Calculated properties

1. FeCo2NiSe6 (space group R3), Pt substituting for Co (site 2 of 2), 1 in 6: r²SCAN-L (remark: doubtful: it includes the strain energy of another functional's geometry) ΔE_sub 0.24 eV
2. delafossite PdCoO2 (space group R-3m), Fe substitutional on Pd, substitution level 1/7: r²SCAN+rVV10 (remark: doubtful: the run may have ended in a false, metastable or unconverged electronic or spin state) ΔE_sub -0.36 eV
3. As2 Ge2 Te5 (space group P-3m1), Cd substitutional on Ge, substitution level 1/8: SCAN (remark: doubtful: it includes the strain energy of another functional's geometry) ΔE_sub -0.42 eV
4. Li7 O6 Ta1 (space group R3), Zn substitutional on Li (site 2 of 3), substitution level 1/14: PET-OMat-S+D3(BJ) (machine-learned potential) ΔE_sub 3.78 eV